Simulation summary

crystal  space group  theory  result
CoPtFe2  Pmmm  WC  calculated band gap 0.00 eV
monoclinic Sn2OH2  C2/m, monoclinic  r2SCAN  calculated smallest direct gap 0.582 eV
tetragonal ordered InP0.5Sb0.5  P-4m2, tetragonal  PET-MAD-S 1.6 (machine-learned potential)  shear modulus (Hill average) 24.36 GPa; Young's modulus (Hill average) 63.27 GPa; elastic constant C11 90.11 GPa; elastic constant C12 24.96 GPa; elastic constant C13 41.60 GPa; elastic constant C33 74.62 GPa
Hf3Si3N8  R3  PBEsol  mean electron effective mass 0.99 electron masses